crystal	symmetry	system	functional	remark	surface energy [J m⁻²]
Ti4Mo3	C2/m	(110) surface, 8.0 Å film	DFT (r2SCAN)	-	2.34
TiW3	Immm	(010) surface, 4.4 Å film	hybrid DFT (HSE06)	doubtful: it includes the strain energy of another functional's geometry	3.19
In3Ga2As4Sb	R3m	(11-20) surface, 8.5 Å film	MS0	doubtful: it includes the strain energy of another functional's geometry	0.46
Fe2Co4CGe2	I4/mmm	(101) surface, 8.3 Å film	PET-OMat-S (machine-learned potential)	-	1.60
MgZn3O4	I4/mmm	(100) surface, 10.6 Å film	DFT (r2SCAN)	-	0.90
RuIr8	I4/mmm	(110) surface, 5.7 Å film	DFT (PBEsol)	-	3.28
GaB2As2Sb	Imm2	(100) surface, 5.3 Å film	DFT (PBEsol)	-	0.89
MgSc2Fe	P4/mmm	(110) surface, 4.4 Å film	MS1	doubtful: it includes the strain energy of another functional's geometry	1.34
WMoGe2Si2	Amm2	(010) surface, 6.9 Å film	HISS	doubtful: it includes the strain energy of another functional's geometry	2.44
Mg2Zn3S5	I-4m2	(100) surface, 3.9 Å film	DFT (PBEsol)	-	0.47
MgZrNi2	Fm-3m	(110) surface, 4.4 Å film	BEEF-vdW	-	1.49
Ta3WMo	C2/m	(010) surface, 6.8 Å film	DFT (r2SCAN)	-	2.97
SrSnO3	R-3c	(11-20) surface, 5.8 Å film	rigid-ion Morse (force field)	doubtful	1.51
Nb2Pt3	Immm	(001) surface, 7.1 Å film	DFT (r2SCAN)	-	2.58
full-Heusler Ba2AuSb	-	(110) surface, 8.6 Å film	r2SCAN+D3(BJ)	-	0.63
Fe4Rh5Cu	P4/mmm	(101) surface, 5.8 Å film	hybrid DFT (HSE06)	doubtful: it includes the strain energy of another functional's geometry	2.39
Ba2IrO4	I4/mmm	(001) surface, 19.8 Å film	DFT (PBEsol)	-	0.45
In2Ga2N3As	R3m	(11-20) surface, 7.1 Å film	rev-vdW-DF2	doubtful: it includes the strain energy of another functional's geometry	0.88
W2PtPd3	Pmm2	(110) surface, 6.8 Å film	DFT (PBEsol)	-	2.34
PdPb2	I4/mcm	(100) surface, 10.3 Å film	DFT (r2SCAN)	-	0.53
Mg5Hf3	P4/mmm	(110) surface, 11.0 Å film	PET-OMat-S (machine-learned potential)	-	1.10
CeRu4Sn6	I-42m	(001) surface, 4.9 Å film	N12	-	1.48
Nb4VGa3	I4/mcm	(101) surface, 6.7 Å film	r2SCAN+SOC	doubtful: it includes the strain energy of another functional's geometry	2.31
BaSr2RhO5	Immm	(100) surface, 3.8 Å film	DFT (PBEsol)	-	0.80
Ti2Nb3N5	C2/m	(100) surface, 10.2 Å film	r2SCAN+SOC	doubtful: it includes the strain energy of another functional's geometry	1.68
Ta5W2	R-3m	(0001) surface, 19.5 Å film	EAM (force field)	-	2.71
Pt2Ga2Al	P-3m1	(10-10) surface, 11.0 Å film	DFT (PBEsol)	-	1.69
SrHOI	Pnma	(010) surface, 10.5 Å film	MACE-MPA-0 (machine-learned potential)	-	0.47
BaAgP	P6_3/mmc	(11-20) surface, 11.1 Å film	DFT (PBEsol)	-	0.87
Au5Zn2Al2	C2/m	(001) surface, 15.5 Å film	hybrid DFT (HSE06)	doubtful: it includes the strain energy of another functional's geometry	0.68
TaPtZn2	P4mm	(110) surface, 6.0 Å film	vdW-DF3-opt1	doubtful: it includes the strain energy of another functional's geometry	1.96
Co2PdNi4	R-3m	(11-20) surface, 5.0 Å film	r2SCAN+rVV10	doubtful: it includes the strain energy of another functional's geometry	2.48